DFT results

Formula	Space group	Method	Density of states N(E) averaged over approximately E_F ± 0.2 eV [states/eV per atom]	Average v_F [10⁵ m/s]
Au2BiSb	P4/mmm	rev-vdW-DF2	0.523	8.595